Calculated properties

* H-passivated Ge(111), reaction Si2Cl6(g) + H* → SiCl3* + SiHCl3(g) (exchange with a surface group; the two bonds swap partners) at a surface Ge atom, 1.25 nm² cell: r2SCAN+rVV10 (remark: not checked against measurements) activation barrier relative to the adsorbed state 2.15 eV, E$_{TS}$ − E(separated reactants) 1.83 eV, reverse reaction barrier relative to the adsorbed product state 2.74 eV, overall kinetic barrier for reaction and desorption (largest cumulative climb between any state and a later one) 2.15 eV
* α-cristobalite SiO$_{2}$(101) surface with 4.9 single silanol groups/nm², reaction O-AlMe(OiPr)* + N2H4 → O-Al(OiPr)(NHNH2)* + CH4 (co-reactant's ligand exchange; following O-H* + AlMe2(OiPr) → O-AlMe(OiPr)* + CH4; the grafted Al is bonded to one O and one OH of the surface), 1.63 nm² cell: HSE06-D3(BJ)//r2SCAN+rVV10 with a ωB97M-V cluster correction (remark: r2SCAN+rVV10 missed its lab check on barriers) energy barrier relative to the adsorbed reactants 1.66 eV, barrier height measured from the separated reactants 0.73 eV, reverse barrier height measured from the adsorbed product state 1.58 eV
* a-Si$_{3}$N$_{4}$ with coverages of 4.3 nm⁻² for F and 4.3 nm⁻² for NH, etch step (*N)SiF3 + H(g) → *N• + SiHF3(g) (H• breaking the last Si-N back bond, from the Si side; once the site has reacted with 2 HF), at a site with one Si that starts bonded to F at 1.57, F at 1.58, F at 1.58 and N at 1.67 Å, whose 1.67 Å bond breaks, 1.16 nm² cell: HSE06-D3(BJ)//r2SCAN+rVV10 (remark: this method missed its lab check on barriers; any barrier to the etchant's arrival is left out; its edge-sharing tetrahedra may be unusually reactive; no saddle was found; one patch of a glass that a learned potential made; one site of one small amorphous model; semilocal DFT tends to lower or remove radicals' barriers; the surface is metastable, as it has a lower form) activation barrier relative to the adsorbed reactants 1.36 eV, overall barrier height (greatest energy of any state above any preceding one, desorption steps included) 1.36 eV
* slab of Si(111) whose top-layer atoms are each capped with one F, etch step (*Si)2SiF2 + Br2(g) → (*Si)SiBrF2 + *SiBr (Br2 breaking the Si-Si back bond; once the site has reacted with 1 F2), 1.15 nm² cell: rev-vdW-DF2//r2SCAN+rVV10 (remark: r2SCAN+rVV10 missed its lab check on barriers; a lower path may exist; an adsorbed atom starts beneath the surface) activation barrier relative to the adsorbed reactants 0.57 eV, energy of the transition state with respect to the infinitely separated reactants 0.36 eV, overall activation energy (maximum energy increase from any state to any subsequent state) 0.57 eV